Simulation summary

Formula & Case & Theory & Remark & Energy of this stacking minus that of AbBcA BaAcB stacking [meV per unit cell] & van der Waals gap (distance between facing atomic planes) [Å] & out-of-plane potential difference (top minus bottom, in vacuum) [mV] \\
\hline
bilayer of α-In2Se3-type Al2Te3 (fourfold side down) with its upper layer shifted 7/12 of the cell's long diagonal from AbBcA AcCbA stacking & sites lettered from the bottom, anions in capitals, AbBcA BaAcB is at 1/3 & r2SCAN+rVV10 & not checked against measurements; rough, as the gap is nearly or fully closed & 11.10 & 3.637 & -2513.9 \\